First-principles data

According to GGA-PBE, BrCl3Tl4 (Pm-3m) (remark: doubtful: it includes the strain energy of another functional's geometry) has a mixing energy relative to TlBr and TlCl in the Fm-3m structure of 5.169 meV per atom.